Calculated properties

RPBE//rev-vdW-DF2 predicts that the elementary step Ir(CH2CHCH2)(CO)3* → Ir(CH2CCH2)(CO)3* + H* on H-covered Ir(211) with 5.5 preadsorbed H atoms per nm² (A = 1.82 nm²) has a transition-state energy referenced to the vapor-phase reactant of -0.42 eV and a difference in gas-referenced transition-state energy between the covered and clean surfaces (covered − clean) of 1.25 eV.